Calculated properties

| Formula | Symmetry | Case | Functional | Calculated largest eigenvalue gap in the neighborhood of the Fermi level [eV] | Calculated gap between the highest occupied and lowest unoccupied levels [eV] |
|---|---|---|---|---|---|
| trigonal SrAg₂Te₂ | P3̄m1 | neutral Te monovacancy (V_Te), 45-atom simulation cell | HSE06 | 2.027 | 2.027 |